First-principles data

With PBEsol (partly with r²SCAN force constants) + T-matrix and Boltzmann transport, we obtain for sodium replacing aluminum (NaAl) in zinc blende AlSb (charge state -2, free-carrier scattering neglected) (remark: the same calculation in r2SCAN missed its lab check on dopants that give free carriers; the defect's scattering is probably a little low; rough, as an atom is too loosely held to be harmonic) a lattice heat conductivity for 1 × 10¹⁷ defects per cubic centimetre at room temperature of 40.2 W/(m K), a lattice thermal conductivity at room temperature for a defect concentration of 1 × 10¹⁸ cm⁻³ of 37.2 W/(m K), a lattice heat conductivity for 1 × 10¹⁹ defects per cubic centimeter at room temperature of 27.9 W/(m K), a 300 K lattice thermal conductivity at a defect density of 1E20 cm-3 of 12.3 W/(m K) and a lattice thermal conductivity κL (300 K, 1e21 defects/cm³) of 3.85 W/(m K).
Calculations on iridium replacing zinc (IrZn) in ZnInGaO₄ [R3m] (ordered model, q = +3, n_def = 1×10²⁰ cm⁻³, without phonon-carrier scattering) with r²SCAN + T-matrix and Boltzmann transport (remark: this method missed its lab check on dopants that give free carriers; the defect's scattering is probably a little low; the real, disordered material conducts heat much less well) yield a 300 K lattice thermal conductivity k⊥c of 17.5 W/(m K) and a c-axis lattice thermal conductivity κL at room temperature of 13.0 W/(m K).
With PBEsol (partly with r²SCAN force constants) + T-matrix and Boltzmann transport, we obtain for O on Ge's site in zinc-blende GeSi [F-43m] (ordered model, charge -1, 1 unpaired electron, O relaxed off the site, like an interstitial beside a vacancy, no free-carrier scattering) (remark: the same calculation in r2SCAN missed its lab check on dopants that give free carriers; leaves out scattering by the defect's spin or reorientation; rough, as it's largely extrapolated to long waves; from a small supercell, whose images affect the defect strongly; the real, disordered material conducts heat much less well; rough, as an atom is too loosely held to be harmonic; the force constants are rough) a lattice thermal conductivity κL (300 K, 1e21 defects/cm³) of 8.62 W/(m K).
With r²SCAN + T-matrix and Boltzmann transport, we obtain for Cd on C's site in 4H-SiC [P63mc] (4H polytype, hexagonal (h) C site, neutral, 2 unpaired electrons, 1e20 defects/cm³, averaged over directions) (remark: this method missed its lab check; leaves out scattering by the defect's spin or reorientation) a κL (300 K, defect mass perturbation only) of 161 W/(m K) and a κL (300 K, defect IFC perturbation only) of 173 W/(m K).
With HSE06 (partly with r²SCAN force constants) + T-matrix and Boltzmann transport, we obtain for beryllium replacing tin (BeSn) in rutile SnO₂ [P4₂/mnm] (q = -2, Be displaced from the lattice site, without electron-phonon scattering, isotropic average) (remark: the same calculation in r2SCAN missed its lab check on dopants that give free carriers; the defect's scattering is probably a little low) a lattice heat conductivity for 1 × 10¹⁷ defects per cubic centimetre at room temperature of 47.7 W/(m K), a lattice thermal conductivity at room temperature for a defect concentration of 1 × 10¹⁸ cm⁻³ of 47.3 W/(m K), a lattice heat conductivity for 1 × 10¹⁹ defects per cubic centimeter at room temperature of 43.7 W/(m K), a 300 K lattice thermal conductivity at a defect density of 1E20 cm-3 of 28.4 W/(m K) and a lattice thermal conductivity κL (300 K, 1e21 defects/cm³) of 11.3 W/(m K).
With r²SCAN + T-matrix and Boltzmann transport, we obtain for substitutional iridium (IrSi) in diamond cubic Si (charge state -1, free-carrier scattering neglected) (remark: this method missed its lab check on dopants that give free carriers; rough, as its electronic state depends on the k-points) a lattice heat conductivity for 1 × 10¹⁷ defects per cubic centimetre at room temperature of 160 W/(m K), a lattice thermal conductivity at room temperature for a defect concentration of 1 × 10¹⁸ cm⁻³ of 140 W/(m K), a lattice heat conductivity for 1 × 10¹⁹ defects per cubic centimeter at room temperature of 94.4 W/(m K) and a 300 K lattice thermal conductivity at a defect density of 1E20 cm-3 of 37.8 W/(m K).
Calculations on Ni on Ga's site in wurtzite GaN [P63mc] (charge -1, 2 unpaired electrons, no free-carrier scattering, 1e20 defects/cm³, averaged over directions) with HSE06 (partly with r²SCAN force constants) + T-matrix and Boltzmann transport (remark: the same calculation in r2SCAN missed its lab check on dopants that give free carriers; the defect's scattering is probably a little low; leaves out scattering by the defect's spin or reorientation; from a small supercell, whose images affect the defect strongly) yield a LTC at room temperature with a 20 nm boundary MFP of 18.2 W/(m K), a LTC at room temperature with a 100 nm boundary MFP of 42.6 W/(m K) and a LTC at room temperature with a 1000 nm boundary MFP of 79.3 W/(m K).
With PBEsol (partly with r²SCAN force constants) + T-matrix and Boltzmann transport, we obtain for a cobalt interstitial defect (Coᵢ) in α-Al₂O₃ (q = +1, 2 unpaired e⁻, directional avg., excl. free-carrier scattering) (remark: the same calculation in r2SCAN missed its lab check on dopants that give free carriers; the defect's scattering is probably a little low; leaves out scattering by the defect's spin or reorientation) a lattice heat conductivity for 1 × 10¹⁷ defects per cubic centimetre at room temperature of 36.4 W/(m K), a lattice thermal conductivity at room temperature for a defect concentration of 1 × 10¹⁸ cm⁻³ of 36.3 W/(m K), a lattice heat conductivity for 1 × 10¹⁹ defects per cubic centimeter at room temperature of 35.1 W/(m K), a 300 K lattice thermal conductivity at a defect density of 1E20 cm-3 of 28.0 W/(m K) and a lattice thermal conductivity κL (300 K, 1e21 defects/cm³) of 14.6 W/(m K).
With r²SCAN + T-matrix and Boltzmann transport, we obtain for a gold interstitial defect (Auᵢ) in beta-Si₃N₄ (direction-averaged, defect charge +1, carrier-phonon scattering not included) (remark: this method missed its lab check on dopants that give free carriers; the defect's scattering is probably a little low; this method makes the pure crystal's conductivity far too high) a lattice heat conductivity for 1 × 10¹⁷ defects per cubic centimetre at room temperature of 204 W/(m K), a lattice thermal conductivity at room temperature for a defect concentration of 1 × 10¹⁸ cm⁻³ of 199 W/(m K), a lattice heat conductivity for 1 × 10¹⁹ defects per cubic centimeter at room temperature of 176 W/(m K), a 300 K lattice thermal conductivity at a defect density of 1E20 cm-3 of 117 W/(m K) and a lattice thermal conductivity κL (300 K, 1e21 defects/cm³) of 39.4 W/(m K).
Calculations on antimony replacing magnesium (SbMg) in rock salt MgO (q = -1, defect density 1×10²⁰ cm⁻³, without phonon-carrier scattering) with PBEsol (partly with r²SCAN force constants) + T-matrix and Boltzmann transport (remark: the same calculation in r2SCAN missed its lab check on dopants that give free carriers; the defect's scattering is probably a little low; may not be converged in the phonon mesh) yield a LTC at room temperature with a 20 nm boundary MFP of 13.5 W/(m K), a LTC at room temperature with a 100 nm boundary MFP of 18.1 W/(m K) and a LTC at room temperature with a 1000 nm boundary MFP of 20.9 W/(m K).
With r²SCAN + T-matrix and Boltzmann transport, we obtain for substitutional tungsten (WC) in C [Fd3̄m] (1×10²⁰ cm⁻³ defects in the +2 charge state, W displaced from the lattice site on relaxation, without phonon–carrier scattering) (remark: this method missed its lab check on dopants that give free carriers) a κL (300 K, defect mass perturbation only) of 494 W/(m K) and a κL (300 K, defect IFC perturbation only) of 731 W/(m K).
With HSE06 (partly with r²SCAN force constants) + T-matrix and Boltzmann transport, we obtain for hafnium replacing gallium (HfGa) in zinc blende GaAs [F4̄3m] (charge state q = 0, spin S = 1/2, defect density 1×10²⁰ cm⁻³) (remark: the same calculation in r2SCAN missed its lab check; leaves out scattering by the defect's spin or reorientation; from a small supercell, whose images affect the defect strongly; the force constants are rough) a κL (300 K, defect mass perturbation only) of 29.0 W/(m K) and a κL (300 K, defect IFC perturbation only) of 27.2 W/(m K).